Calculated properties

1. antifluorite Li$_{2}$Se [Fm$\bar{3}$m], ε_[001] = +0.8%, uniaxial: DFT (r2SCAN) calculated lowest direct band-gap energy E$_{dir}$ 4.058 eV
2. BeSO$_{4}$ [I$\bar{4}$], +2.4% (001) biaxial strain, out-of-plane dimension fixed: HSE06@PBE calculated lowest direct band-gap energy E$_{dir}$ 8.971 eV
3. B3 AlP, under biaxial strain of -2% in the (001) plane: WC calculated lowest direct band-gap energy E$_{dir}$ 3.234 eV; vs expt.: unstrained AlP (zincblende, F-43m): smallest direct gap 3.63 eV (4 K, optical)
4. B$_{2}$NP [P3m1]: PBE0 calculated lowest direct band-gap energy E$_{dir}$ 2.569 eV